cubic Y2O3 [Ia-3], yttrium-site vacancy, charge -2, spin 1/2, on the Y site with 6 O at a mean 2.28 Å, about C1 symmetry, nucleus: Y with 6 O at 2.23 to 2.32 Å, 2.3 Å from the atom with the most spin
functional: HSE
remark: this charge is never the stable one; the isotropic part lacks core polarization
principal ⁸⁹Y hyperfine value (smallest in size): 5.66 MHz
principal ⁸⁹Y hyperfine value (middle in size): 6.79 MHz
principal ⁸⁹Y hyperfine value (largest in size): 7.10 MHz

SiF3⁻ formation through loss of neutral GeH3 in DEA to gaseous Si(GeH3)F3
functional: B2GP-PLYP-D3(BJ)//ωB97X-D3(BJ)
remark: not checked against measurements
thermochemical threshold energy at 0 K: 1.09 eV

aqueous equilibrium [Ti(OH)4(H2O)2] + H3P2O7⁻ + H⁺ ⇌ [TiO(H2P2O7)(H2O)3] + 2 H2O, ligand, in any protonation state: pyrophosphate
functional: PBE0-D3(BJ)/SMD//B3LYP-D4 with 12 explicit outer waters
remark: not checked against measurements, and ωB97M-V/SMD's mean absolute error on binding constants is 1.8 log units; a species often fell apart among outer waters
log10 of the equilibrium constant at 25 °C: 11.6

cubic InAs [F-43m], Zn substituting for In at an intrinsic stacking fault (ISF) on (111), charge -1, relative to its site in the bulk on the polar fault's lower-energy side
functional: r²SCAN (VASP)
remark: not checked against measurements; uncertain by about 0.005 eV from the potential step across the fault
site energy (0.4 Å from the fault's middle towards the cation face, in hexagonal stacking): 0.045 eV
site energy (3.1 Å from the fault's middle towards the anion face, in hexagonal stacking): 0.022 eV
site energy (4.0 Å from the fault's middle towards the cation face, in cubic stacking): 0.038 eV
site energy (11.1 Å from the fault's middle towards the cation face, in cubic stacking): 0.028 eV